r2SCAN run on ZnPdZr2 in I4/mmm finished: number of electrons in occupied 4d states per Zr atom = 3.2, Zr 4d-band center vs. EF (occupied states) = -1.81 eV, number of electrons in occupied 4d states per Pd atom = 9.2, Pd 4d-band center vs. EF (occupied states) = -3.58 eV, number of electrons in occupied 3d states per Zn atom = 9.9, Zn 3d-band center vs. EF (occupied states) = -7.22 eV
r2SCAN run on Sr2Pd4AlGe3 in P-4m2 finished: number of electrons in occupied 4p states per Ge atom = 3.1, Ge 4p-band center vs. EF (occupied states) = -2.98 eV
r2SCAN run on Al3W2Ta4C3 in C2/c finished: number of electrons in occupied 2p states per C atom = 3.2, C 2p-band center vs. EF (occupied states) = -5.73 eV
r2SCAN+U run on TiFeMgO4 in P41 finished: number of electrons in occupied 3d states per Fe atom = 6.2, band center ε_3d − E_VBM of occupied Fe states = -3.48 eV, number of electrons in occupied 3d states per Ti atom = 2.0, band center ε_3d − E_VBM of occupied Ti states = -4.54 eV, number of electrons in occupied 2p states per O atom = 5.1, band center ε_2p − E_VBM of occupied O states = -4.10 eV
r2SCAN run on La2CoPtN in P4/mmm finished: number of electrons in occupied 5d states per La atom = 2.0, La 5d-band center vs. EF (occupied states) = -2.71 eV, number of electrons in occupied 4f states per La atom = 0.2, La 4f-band center vs. EF (occupied states) = -2.28 eV, number of electrons in occupied 3d states per Co atom = 7.6, Co 3d-band center vs. EF (occupied states) = -2.15 eV
r2SCAN run on Zn2Pd2CaSr in P-3m1 finished: number of electrons in occupied 4d states per Pd atom = 9.7, Pd 4d-band center vs. EF (occupied states) = -2.97 eV, number of electrons in occupied 3d states per Zn atom = 10, Zn 3d-band center vs. EF (occupied states) = -7.42 eV
r2SCAN run on Pt4PdSr2Sb3 in P-4m2 finished: number of electrons in occupied 4d states per Pd atom = 9.5, Pd 4d-band center vs. EF (occupied states) = -2.26 eV, number of electrons in occupied 5d states per Pt atom = 9.2, Pt 5d-band center vs. EF (occupied states) = -3.38 eV, number of electrons in occupied 5s states per Sb atom = 1.7, Sb 5s-band center vs. EF (occupied states) = -10.15 eV
r2SCAN run on Au3RhSr2Ge4 in P-4m2 finished: number of electrons in occupied 4d states per Rh atom = 8.5, Rh 4d-band center vs. EF (occupied states) = -2.34 eV, number of electrons in occupied 5d states per Au atom = 9.6, Au 5d-band center vs. EF (occupied states) = -5.38 eV, number of electrons in occupied 4s states per Ge atom = 1.6, Ge 4s-band center vs. EF (occupied states) = -8.71 eV
r2SCAN run on Al4ZnAu3Y2 in P-4m2 finished: number of electrons in occupied 3p states per Al atom = 2.6, Al 3p-band center vs. EF (occupied states) = -3.24 eV
r2SCAN run on Rh5W3 in Amm2 finished: number of electrons in occupied 5d states per W atom = 4.8, W 5d-band center vs. EF (occupied states) = -3.05 eV, number of electrons in occupied 4d states per Rh atom = 8.2, Rh 4d-band center vs. EF (occupied states) = -3.40 eV
r2SCAN+U run on PuPb3Cs4Br12 in C2/m finished: number of electrons in occupied 6d states per Pu atom = 1.1, Pu 6d-band center vs. EF (occupied states) = -5.23 eV, number of electrons in occupied 5f states per Pu atom = 6.0, Pu 5f-band center vs. EF (occupied states) = -0.53 eV, number of electrons in occupied 4p states per Br atom = 5.5, Br 4p-band center vs. EF (occupied states) = -4.80 eV
r2SCAN run on MoFeRuZn in F-43m finished: number of electrons in occupied 4d states per Mo atom = 5.4, Mo 4d-band center vs. EF (occupied states) = -3.05 eV, number of electrons in occupied 3d states per Fe atom = 6.7, Fe 3d-band center vs. EF (occupied states) = -2.72 eV, number of electrons in occupied 4d states per Ru atom = 7.5, Ru 4d-band center vs. EF (occupied states) = -2.91 eV
r2SCAN run on InZn2Hf2 in P4/mbm finished: number of electrons in occupied 5p states per In atom = 2.6, In 5p-band center vs. EF (occupied states) = -3.34 eV
r2SCAN+rVV10 run on Ba2BiAs2 in Immm finished: number of electrons in occupied 5p states per Ba atom = 6.0, Ba 5p-band center vs. EF (occupied states) = -13.75 eV, number of electrons in occupied 6s states per Bi atom = 1.9, Bi 6s-band center vs. EF (occupied states) = -10.69 eV, number of electrons in occupied 6p states per Bi atom = 3.7, Bi 6p-band center vs. EF (occupied states) = -2.34 eV
r2SCAN run on Ga2MoNb2 in P4/mbm finished: number of electrons in occupied 4p states per Ga atom = 2.3, Ga 4p-band center vs. EF (occupied states) = -3.24 eV
r2SCAN run on TaMo6 in I4/mmm finished: number of electrons in occupied 5d states per Ta atom = 3.9, Ta 5d-band center vs. EF (occupied states) = -2.56 eV, number of electrons in occupied 4d states per Mo atom = 5.2, Mo 4d-band center vs. EF (occupied states) = -2.81 eV
r2SCAN run on Cr4GaAgS8 in F-43m finished: number of electrons in occupied 4d states per Ag atom = 9.7, band center ε_4d − E_VBM of occupied Ag states = -3.32 eV, number of electrons in occupied 4s states per Ga atom = 1.0, band center ε_4s − E_VBM of occupied Ga states = -8.04 eV, number of electrons in occupied 4p states per Ga atom = 1.6, number of electrons in occupied 3d states per Cr atom = 4.7
r2SCAN run on PtPdRh in Pmmn finished: number of electrons in occupied 4d states per Rh atom = 8.1, Rh 4d-band center vs. EF (occupied states) = -2.94 eV, number of electrons in occupied 4d states per Pd atom = 9.2, Pd 4d-band center vs. EF (occupied states) = -2.80 eV, number of electrons in occupied 5d states per Pt atom = 8.9, Pt 5d-band center vs. EF (occupied states) = -3.51 eV
r2SCAN run on Nb5Ru10AlB4 in P4/m finished: number of electrons in occupied 2p states per B atom = 2.4, B 2p-band center vs. EF (occupied states) = -4.50 eV
r2SCAN+rVV10 run on C5H2F4N2 in P21/c finished: number of electrons in occupied 2p states per F atom = 5.3, band center ε_2p − E_VBM of occupied F states = -6.34 eV
r2SCAN run on RbCs2IF6 in P-1 finished: number of electrons in occupied 5p states per Cs atom = 5.9, band center ε_5p − E_VBM of occupied Cs states = -5.59 eV, number of electrons in occupied 4p states per Rb atom = 6.0, band center ε_4p − E_VBM of occupied Rb states = -8.45 eV, number of electrons in occupied 5p states per I atom = 3.0, band center ε_5p − E_VBM of occupied I states = -3.69 eV
r2SCAN run on GaRh6Mn in P4/mmm finished: number of electrons in occupied 3d states per Mn atom = 5.5, Mn 3d-band center vs. EF (occupied states) = -2.80 eV, number of electrons in occupied 4d states per Rh atom = 8.3, Rh 4d-band center vs. EF (occupied states) = -2.75 eV, number of electrons in occupied 4s states per Ga atom = 1.1, Ga 4s-band center vs. EF (occupied states) = -7.62 eV
r2SCAN run on ZnPtSc2 in P4/mmm finished: number of electrons in occupied 3d states per Sc atom = 2.0, Sc 3d-band center vs. EF (occupied states) = -2.20 eV, number of electrons in occupied 5d states per Pt atom = 9.0, Pt 5d-band center vs. EF (occupied states) = -3.74 eV, number of electrons in occupied 3d states per Zn atom = 9.9, Zn 3d-band center vs. EF (occupied states) = -7.38 eV
r2SCAN run on GaInMgS4 in I-4 finished: number of electrons in occupied 5s states per In atom = 0.9, band center ε_5s − E_VBM of occupied In states = -5.85 eV, number of electrons in occupied 5p states per In atom = 1.5, number of electrons in occupied 4s states per Ga atom = 0.9, band center ε_4s − E_VBM of occupied Ga states = -7.17 eV, number of electrons in occupied 4p states per Ga atom = 1.7